DFT results

Compound; Symmetry; Functional; Remark; Magnetic moment [Bohr magnetons per atom]
W3ReB4; No. 25; r2SCAN; -; 0.0
Bi2O(SO4)2; No. 5; PBE; -; 0.0
GeF2; No. 62; r2SCAN+rVV10; -; 0.0
LaO(OH); No. 4; r2SCAN+rVV10; -; 0.0
Cs2PtAu2(CN)4; No. 12; r2SCANh; -; 0.0
LiTiCl4; No. 119; r2SCAN+U; -; 0.0
Hf3Ni2CuAl3; No. 189; r2SCAN; -; 0.0
Pt7Pb; No. 139; r2SCAN; -; 0.0
CaFeCo2B2; No. 65; r2SCAN; -; 0.3
CdCl2; No. 166; HSE06+D3; -; 0.0
CsLa2Br5; No. 140; HSE06+D3; -; 0.0
BaZnF4; No. 88; HSE06; -; 0.0
Mg5ZnAs4; Pm; r2SCAN+rVV10; -; 0.0
U5ON3; P3m1; r2SCAN; the magnetic order is undecided; 0.2
LiLa2H4; No. 139; r2SCAN; -; 0.0
LiMgAs; No. 129; r2SCAN+rVV10; -; 0.0
CsLuF4; No. 194; HSE06; -; 0.0
GeH2Br2; P1; r2SCAN+D4; -; 0.0
Cu5Rh3O8; No. 166; r2SCAN; the magnetic order is undecided; 0.1
CsTiCl4; No. 63; r2SCAN+U+rVV10; -; 0.0
Sc3Ir10Ga7; C2/m; r2SCAN; -; 0.0
HgF2; No. 194; PBE; -; 0.0
Rb2CuTaS4; No. 70; HSE06; -; 0.0
K2CoFeO4; I-4; r2SCAN+U; -; 0.1
LaIrS3; Pnma; PBE; -; 0.0
La4N2Se3; No. 15; r2SCAN; -; 0.0
LaPdSb; P63/mmc; r2SCAN; -; 0.0
CdFeMo2O8; P2; r2SCAN; -; 0.0
Ba4Nb4O11; No. 123; r2SCAN; -; 0.1
LaPt4Cd; Cmmm; r2SCAN; -; 0.0
KLiPt; No. 129; r2SCAN; -; 0.0
ZnHfN2; No. 10; r2SCAN; -; 0.0